{"formula": "Sc5P4S", "sg": "I4/mmm", "case": "at 9 GPa", "xc": "r2SCAN+rVV10", "density of electronic states g(E) within roughly 0.2 eV on either side of the Fermi level [states/eV per atom]": 0.181}
{"formula": "tetragonal Ca₂Au₄GaGe₃", "sg": "#115", "case": "pressurized to 8 GPa", "xc": "DFT-HSE06", "remark": "doubtful: the average over energy may be far from the value at the Fermi level itself, and can even change the other way", "density of electronic states g(E) within roughly 0.2 eV on either side of the Fermi level [states/eV per atom]": 0.287}
{"formula": "tetragonal Mo₂FeB₂", "sg": "#127", "case": "+2.4% (110) biaxial strain", "xc": "r2SCAN+SOC", "density of electronic states g(E) within roughly 0.2 eV on either side of the Fermi level [states/eV per atom]": 0.493, "largest single-site spin moment (m_max) [Bohr magnetons]": 2.334, "magnitude of the largest atomic orbital magnetic moment [Bohr magnetons]": 0.059}
{"formula": "orthorhombic Zr₂Ag₂In₃Sn", "sg": "#69", "xc": "DFT-PBEsol", "density of electronic states g(E) within roughly 0.2 eV on either side of the Fermi level [states/eV per atom]": 0.356}
{"formula": "DyCoAl2", "sg": "Cmcm", "xc": "PBEsol+U", "density of electronic states g(E) within roughly 0.2 eV on either side of the Fermi level [states/eV per atom]": 0.611, "spin polarisation of the electronic states near the Fermi level [%]": 9.09, "largest single-site spin moment (m_max) [Bohr magnetons]": 5.019}
{"formula": "tetragonal Sc₂Hf₂CoIrCu₂", "sg": "#115", "xc": "DFT-PBEsol", "density of electronic states g(E) within roughly 0.2 eV on either side of the Fermi level [states/eV per atom]": 0.727}
{"formula": "Pt2VNiGe2", "sg": "P-4m2", "xc": "PBEsol+SOC", "density of electronic states g(E) within roughly 0.2 eV on either side of the Fermi level [states/eV per atom]": 0.972, "largest single-site spin moment (m_max) [Bohr magnetons]": 1.035, "magnitude of the largest atomic orbital magnetic moment [Bohr magnetons]": 0.102}
{"formula": "tetragonal AgIn₆Bi", "sg": "#123", "xc": "DFT-r2SCAN", "density of electronic states g(E) within roughly 0.2 eV on either side of the Fermi level [states/eV per atom]": 0.406}
{"formula": "orthorhombic MnNi₂Al", "sg": "#65", "case": "in the MnPt₂Al lattice", "xc": "vdW-DF2", "density of electronic states g(E) within roughly 0.2 eV on either side of the Fermi level [states/eV per atom]": 0.513, "Fermi velocity averaged over the Fermi surface [10⁵ m/s]": 4.340, "spin polarisation of the electronic states near the Fermi level [%]": -0.74, "largest single-site spin moment (m_max) [Bohr magnetons]": 3.642}
{"formula": "orthorhombic TbPdC₂", "sg": "#38", "case": "in the TbNiC₂ lattice", "xc": "DFT-HSE06", "density of electronic states g(E) within roughly 0.2 eV on either side of the Fermi level [states/eV per atom]": 0.171, "spin polarisation of the electronic states near the Fermi level [%]": 2.81, "largest single-site spin moment (m_max) [Bohr magnetons]": 5.992}
{"formula": "cubic ZrRh₂Sn", "sg": "#225", "case": "in the ZrCo₂Sn lattice", "xc": "DFT-PBEsol", "density of electronic states g(E) within roughly 0.2 eV on either side of the Fermi level [states/eV per atom]": 0.860, "Fermi velocity averaged over the Fermi surface [10⁵ m/s]": 2.987}
{"formula": "CsCl-type MgLa", "xc": "DFT-PBEsol", "density of electronic states g(E) within roughly 0.2 eV on either side of the Fermi level [states/eV per atom]": 0.979, "Fermi velocity averaged over the Fermi surface [10⁵ m/s]": 3.744, "Hill-averaged shear modulus GH [GPa]": 20.94, "isotropic Young's modulus in the Voigt–Reuss–Hill (VRH) scheme [GPa]": 52.81, "stiffness matrix element C11 [GPa]": 47.77, "stiffness matrix element C12 [GPa]": 31.39}